First-principles data

formula  space group  system  theory  average volume per atom [Å3/atom]
C2Cl4N3P  Cmcm  at 1 GPa  DFT-LDA  17
Sn2Pb3SSe4  R3m  -3% biaxial strain in the (0001) plane  r2SCAN meta-GGA  27
Pt2GeSn  Pmma  -  r2SCAN meta-GGA  19
CIN  P4/nmm  -  r2SCAN+rVV10  26